DFT results

Co$_{2}$CuAl$_{2}$ (I4/mmm, No. 139) was studied in DFT-PBEsol, where its calculated band gap E$_{g}$ equals 0.00 eV.

PbZnSeTe (R3m, No. 160) was studied in DFT-PBEsol, where its atomic volume equals 25.4 Å3/atom.

Within PBE+D3(BJ), Hf$_{3}$ZrSe$_{3}$STe$_{4}$ (Cm, No. 8) (under uniaxial strain of -0.8% in the [010] direction) is found to have an a of 26.37 Å, a unit cell dimension b of 3.748 Å, a c-axis length of 6.562 Å, a mass density of 7.415 g/cc, a mean NN distance of 2.699 Å and a shortest S–X distance (X in the first shell) of 2.516 Å.

PbFe$_{2}$TiO$_{6}$ (R3, No. 146) (under biaxial strain of +0.5% in the (0001) plane) was studied in PBE+U, where its maximum atom-resolved spin moment equals 4.114 Bohr magnetons.

Within MACE-MPA-0 (machine-learned potential), Sr$_{2}$CoMnO$_{5}$ (P4/mmm, No. 123) (+2.4% axial strain along [001] at fixed cross-section) is found to have a strain energy per atom of 4.418 meV per atom and a uniaxial stress (tension positive) of 4.398 GPa.

silicon carbide (Cm, No. 8) was studied in PBE+D4, where its formation energy from the elements equals 0.58 eV per atom. Experiment gives SiC (β, cubic, F-43m) a formation enthalpy of -65.3 kJ/mol (298 K).

BiVS$_{4}$ (P$\bar{6}$m2, No. 187) was studied in DFT (LDA), where its net spin moment equals 0.08 μB/atom.

Within PBE+D3(BJ), MoReS$_{2}$Se$_{2}$ (Cm, No. 8) (under uniaxial strain of -2.4% in the [010] direction) (remark: doubtful: the cells may differ in a second way, such as a distortion that only some of them made, so their differences needn't come from the stated change) is found to have a mean transverse strain ε$_{trans}$ of 0.418 %.